Computed values

Q: What does r2SCAN give for NiPt7 (P-43m)?
A: The formation energy is 0.0 eV per atom.

Task: estimate the r2SCAN+rVV10 result for LiCuP6O16 (P1).
Answer: formation energy -2.1 eV per atom

Task: estimate the r2SCAN result for monoclinic Pb2YTaO6 (C2/c, #15).
Answer: formation energy -2.6 eV per atom

Q: What does r2SCAN give for tetragonal Cs5Cd4As2Te2Br3 (P4/mmm, #123)?
A: The formation energy is -1.2 eV per atom.

Q: What does r2SCAN give for IrCu (P63/mmc) (no spin)?
A: The formation energy is 0.1 eV per atom.

Q: What does r2SCAN give for BaAg (Pnma)?
A: The formation energy is -0.3 eV per atom.

Task: estimate the HSE06 result for triclinic CaScAl3O7 (P-1, #2).
Answer: formation energy -3.3 eV per atom

Q: What does r2SCAN give for Ag3Ga4O8 (R-3m)?
A: The formation energy is -1.4 eV per atom.